| Compound | Case | Functional | Remark | log10(k/s⁻¹) from the adsorbed state at 250 °C |
|---|---|---|---|---|
| a-SiO2 (4.1 OH/nm²) | reaction O-H* + Ge2H6 → O-GeH3* + GeH4, A = 1.45 nm², P = 10 Pa | transition-state theory on ωB97M-V//r²SCAN+rVV10 | r2SCAN+rVV10 missed its lab check on sticking probabilities; one patch of a glass that a learned potential made; the slab has a lower form; with estimated vibrations | -9.5 |